Simulation summary

v2-sregTM run on VZrCN (R-3m) finished: DOS within ~0.4 eV of EF = 0.486 states/eV per atom
DFT (PBEsol) run on ordered Na0.5Li0.5VSe1.5S0.5 (C2/m) finished: vt (polycrystal) = 3.135 km s⁻¹, elastic-constant Debye temperature TD = 403.5 K
HSE06 hybrid DFT run on Ti4CoBi2(101) surface (I4/mcm), 4.4 Å thin film (remark: doubtful) finished: calculated direct band gap = 0.335 eV
r2SCAN meta-GGA run on Co2NiCu (R3m) (remark: doubtful: it includes the strain energy of another functional's geometry) finished: ΔEf = 0.04 eV/atom
r2SCAN meta-GGA run on ordered KAuSe0.25S1.75 (Imm2) finished: volume per atom = 25.2 Å³ per atom
HSE06 hybrid DFT run on Ca2NbN3(001) surface (C2/c), 10.5 Å thin film finished: calculated direct band gap = 2.623 eV
PBEsol+DMFT run on chromium antimony trisulfide (CrSbS3) (Pnma), P_S center (next to 2 Cr and 1 Sb), site fraction 1/24 finished: largest lasting magnetic moment of any d shell in the paramagnetic regime = 3.103 μB, highest instantaneous on-site magnetic moment of the d electrons = 3.316 μB
PET-OMAD-S (machine-learned potential) run on Au4Ag7Sb (C2/m) finished: compression modulus = 118 GPa
N12 run on ordered Mg0.5Zn0.5TiPd2 (R-3m), neutral V_Mg center, 32-site supercell, all Δμ = 0 relative to the elemental phases (remark: doubtful: it includes the strain energy of another functional's geometry) finished: formation energy = 2.25 eV
HISS run on Cd2SnS2Se (P3m1), (11-20) surface, 7.9 Å film finished: calculated direct band gap = 1.542 eV
DFT (PBEsol) run on Fe3CoPtNi(110) surface (P4mm), 5.6 Å thin film finished: surface energy per unit area = 2.53 J m-2
r2SCAN meta-GGA run on V4Cr5(110) surface (I4/mmm), 6.1 Å thin film finished: average nearest-neighbor distance = 2.430 Å, film thickness measured between the outermost atomic centers = 3.974 Å, shortest interatomic distance = 2.401 Å
HSE06 hybrid DFT run on In2SnS5 (P1) finished: unit-cell parameter a = 6.390 Å, lattice parameter b = 6.548 Å, c lattice constant = 6.865 Å
SCAN+rVV10 run on Ca3SnSe4(110) surface (P4/mmm), 14.7 Å thin film finished: electron affinity = 3.09 eV
r2SCAN meta-GGA run on Ti4CoRu5Ir2Al4 (I4mm), two dopants in close proximity finished: DOS within ~0.4 eV of EF = 0.249 states/eV per atom, pair interaction energy (negative = attractive) = 0.217 eV
BEEF-vdW run on La2PTe (R3m) (remark: doubtful: it includes the strain energy of another functional's geometry) finished: ΔEf = -1.61 eV/atom